First-principles data

When an intermetallic RuRh(001) slab (C2/m, #12) (film thickness 16.5 Å) is calculated with rev-vdW-DF2, the calculated energy band gap is 0.00 eV.
When a (100) thin film of intermetallic Pt₃Au₂Cu (ca. 9 Å thick, in the ordered crystal's own setting, outermost Au sites occupied by Ni) is calculated with PBE, the calculated energy band gap is 0.00 eV.
We ran r2SCAN+D4 on a sheet of Sb2SSeTe (R3m) (2 layers) and found that its calculated energy band gap is 0.37 eV.
When lithium cadmium bromide (Li₆CdBr₈) (Fm-3m, #225) is calculated with HSE03, the calculated energy band gap is 4.33 eV.
We ran GW (G0W0@PBE) on diamond cubic Si (Fd-3m) and found that its calculated energy band gap is 1.04 eV. Experiment gives Si (Fd-3m) a band gap of 1.17 eV (0 K).
We ran HSE06@PBE on the (010) surface of Si3Ge2Sn (Imm2) (8.1 Å film, hydrogen-capped) and found that its calculated energy band gap is 1.53 eV.
When PbGeO4 (Pmn21) is calculated with HSE06, the calculated energy band gap is 1.29 eV.
We ran HSE06@PBE on scheelite-type calcium selenate and found that its calculated energy band gap is 5.24 eV.
When brucite MgH₂O₂ is calculated with r2SCAN+D4, the calculated energy band gap is 5.14 eV.
We ran vdW-DF on a 2D sheet of aluminum scandium oxide (AlScO₃) (P3m1, #156) (number of layers: 1) and found that its calculated energy band gap is 2.41 eV.
We ran r2SCAN on the (100) surface of B3NP2 (Imm2) (6.0 Å film) and found that its calculated energy band gap is 1.26 eV.
We ran HSE06@PBE on the (100) surface plane of SiO₂ (silicon dioxide) (Pna2₁, #33) (film thickness 5.1 Å) and found that its calculated energy band gap is 7.50 eV. In experiments on bulk SiO2 (phase not stated), the band gap is 9.0 eV (300 K).